First-principles data

Within r2SCAN+rVV10, the etch step *Al + *OH + HBr(g) → *Al-Br + H2O(g) (HBr turning OH into H2O; once the site has reacted with 1 HBr) on bare surface of noncrystalline Al₂O₃ (at a site with one Al that starts bonded to O at 1.78, O at 1.78, O at 1.86, O at 1.89 and O at 1.90 Å, 1.11 nm² cell) (remark: one patch of a glass that a learned potential made) is found to have a length of the new Al-Br bond in the product of 2.54 Å.